{"compound": "Hf2TiC3", "space_group": "I4/mmm", "method": "r2SCAN+rVV10", "atomic volume [Å^3/atom]": 11.7}